{"formula": "rock-salt SnSe", "sg": "Fm-3m", "xc": "r2SCAN+rVV10", "shear modulus [GPa]": 33, "modulus of elasticity in tension [GPa]": 83, "lab value": "SnSe (Pnma): shear modulus 9.7 GPa (ultrasonic pulse echo); SnSe (α, Pnma): Young's modulus 39 GPa"}
{"formula": "MnRuCu3As", "sg": "P4/nmm", "xc": "r²SCAN", "remark": "the magnetic order is undecided", "total magnetic moment per atom [Bohr magnetons per atom]": 0.70}
{"formula": "monoclinic Hf3TiN5", "sg": "C2/m", "xc": "r²SCAN", "E_f [eV atom⁻¹]": -1.75}
{"formula": "triclinic Cr2IrSe5", "sg": "P-1", "xc": "r2SCAN+rVV10", "E_f [eV atom⁻¹]": -0.60}